With DFT (r2SCAN), we obtain for an O atom (bonded to 3 In and 1 Ga; 3.94 Å from the defect) at an O vacancy holding one H (charge +1; as H on metal; the missing O was bonded to 3 In and 1 Ga; nearest metals Ga at 2.1 Å, In at 2.2 Å, In at 2.3 Å, In at 2.6 Å and Zn at 3.6 Å) in a-In–Ga–Zn–O with cation ratio In:Ga:Zn = 3:2:1 (remark: not checked against measurements; a learned potential made the glass; without the cell's charged background, about 0.2 eV higher per unit of positive charge; with the core hole its sign may differ) an initial-state chemical shift of the O 1s binding energy from its mean in the defect-free film of 0.35 eV and a defect-induced initial-state shift in the O 1s binding energy of the same atom of 0.15 eV.
Calculations on an O atom (bonded to 4 In; 2.70 Å from the defect) at interstitial H (charge -1; as H on metal; nearest metals In at 1.9 Å, In at 1.9 Å, In at 2.8 Å, In at 3.0 Å and In at 3.3 Å) in amorphous ternary oxide containing indium and gallium in a mole ratio of 2 to 1 with DFT (r2SCAN) (remark: not checked against measurements; a learned potential made the glass; usually not the lowest form at this charge; includes a lasting rearrangement of the glass; without the cell's charged background, about 0.2 eV higher per unit of positive charge; with the core hole its sign may differ) yield an initial-state chemical shift of the O 1s binding energy from its mean in the defect-free film of -0.03 eV and a defect-induced initial-state shift in the O 1s binding energy of the same atom of 0.30 eV.
With DFT (r2SCAN), we obtain for an O atom (bonded to 2 Ga and 2 Zn; 3.14 Å from the defect) at an O vacancy holding two H (charge +2; as one H on metal and a hydroxyl; the missing O was bonded to 2 In and 1 Ga; nearest metals In at 2.1 Å, In at 2.4 Å, Ga at 2.4 Å, Ga at 3.2 Å and Zn at 3.5 Å) in a-In–Ga–Zn–O with cation ratio In:Ga:Zn = 3:1:2 (remark: not checked against measurements; a learned potential made the glass; without the cell's charged background, about 0.2 eV higher per unit of positive charge; with the core hole its sign may differ) an initial-state chemical shift of the O 1s binding energy from its mean in the defect-free film of 0.35 eV and a defect-induced initial-state shift in the O 1s binding energy of the same atom of -0.06 eV.
With DFT (r2SCAN), we obtain for an O atom (bonded to 1 In, 1 Ga and 1 Zn; to 1 In, 1 Ga and 2 Zn without the defect; 1.99 Å from the defect) at interstitial H (charge -1; as a hydroxyl; nearest metals Zn at 2.5 Å, In at 2.5 Å, Zn at 2.6 Å, Zn at 2.6 Å and In at 2.7 Å) in a-In–Ga–Zn–O with cation ratio In:Ga:Zn = 1:1:4 (remark: not checked against measurements; a learned potential made the glass; it may ionize in a larger cell; metals trap two of the electrons, and in HSE06 such forms are almost never as stable as charge +1; includes a lasting rearrangement of the glass; without the cell's charged background, about 0.2 eV higher per unit of positive charge; with the core hole its sign may differ) an initial-state chemical shift of the O 1s binding energy from its mean in the defect-free film of 0.21 eV and a defect-induced initial-state shift in the O 1s binding energy of the same atom of 0.24 eV.
Calculations on an O atom (bonded to 2 In and 1 Zn; 2.90 Å from the defect) at interstitial H (charge -1; as a hydroxyl; nearest metals In at 2.5 Å, Zn at 2.6 Å, In at 2.6 Å, Ga at 2.8 Å and Zn at 2.8 Å) in a-InGaZnO4 obtained at a quenching rate of 3 K ps⁻¹ with DFT (r2SCAN) (remark: not checked against measurements; a learned potential made the glass; it may ionize in a larger cell; metals trap two of the electrons, and in HSE06 such forms are almost never as stable as charge +1; without the cell's charged background, about 0.2 eV higher per unit of positive charge; with the core hole its sign may differ) yield an initial-state chemical shift of the O 1s binding energy from its mean in the defect-free film of -0.40 eV and a defect-induced initial-state shift in the O 1s binding energy of the same atom of 0.02 eV.
With DFT (r2SCAN), we obtain for an O atom (neighbours Ga at 1.88 Å (which has 4 O), Ga at 1.91 Å (4 O), Zn at 2.13 Å (4 O), Zn at 2.28 Å (4 O); 2.75 Å from the defect) at interstitial H (charge -1; as H on metal; nearest metals Zn at 1.6 Å, Ga at 2.6 Å, Zn at 2.6 Å, Zn at 3.0 Å and Ga at 3.1 Å) in amorphous ternary oxide containing gallium and zinc in a mole ratio of 1 to 1 (remark: not checked against measurements; a learned potential made the glass; usually not the lowest form at this charge; without the cell's charged background, about 0.2 eV higher per unit of positive charge; with the core hole its sign may differ) an initial-state chemical shift of the O 1s binding energy from its mean in the defect-free film of -0.07 eV and a defect-induced initial-state shift in the O 1s binding energy of the same atom of -0.46 eV.
Calculations on an O atom (bonded to 3 Ga; 3.70 Å from the defect) at interstitial H (charge +1; as a hydroxyl; nearest metals Ga at 2.4 Å, Ga at 2.5 Å, Ga at 2.5 Å, Ga at 2.7 Å and Ga at 2.8 Å) in Ga2O3 (amorphous) with DFT (r2SCAN) (remark: not checked against measurements; a learned potential made the glass; without the cell's charged background, about 0.2 eV higher per unit of positive charge; with the core hole its sign may differ) yield an initial-state chemical shift of the O 1s binding energy from its mean in the defect-free film of -0.65 eV and a defect-induced initial-state shift in the O 1s binding energy of the same atom of -0.02 eV.
With DFT (r2SCAN), we obtain for an O atom (bonded to 1 In, 1 Ga and 2 Zn; 2.96 Å from the defect) at interstitial H (charge +1; as a hydroxyl; nearest metals In at 2.5 Å, Zn at 2.5 Å, In at 2.7 Å, In at 2.7 Å and Zn at 2.7 Å) in a-In–Ga–Zn–O with cation ratio In:Ga:Zn = 1:1:2 (remark: not checked against measurements; a learned potential made the glass; without the cell's charged background, about 0.2 eV higher per unit of positive charge; with the core hole its sign may differ) an initial-state chemical shift of the O 1s binding energy from its mean in the defect-free film of -0.13 eV and a defect-induced initial-state shift in the O 1s binding energy of the same atom of 0.12 eV.